According to AMSET without the carriers' screening of phonons (r²SCAN's bands fitted to HSE06's, with spin-orbit coupling), tetragonal ordered CdTe$_{0.25}$Se$_{0.25}$S$_{0.5}$ (I$\bar{4}$2m, #121) has a POP share of the total electron scattering rate at 300 K (pure crystal) of 95 %, an AMSET n-type PF_best/PF_worst at 300 K and the optimal doping for the best axis of 1.0, a maximum n-type power factor along the best axis at 300 K (AMSET) of 2.6 μW/(cm K²), an electrical conductivity at an electron concentration of 10¹⁹ cm⁻³ and 300 K (AMSET) of 293 S/cm and a μ$_{e}$ (n = 10¹⁹ cm⁻³, 300 K, AMSET) of 183 cm²/(V s).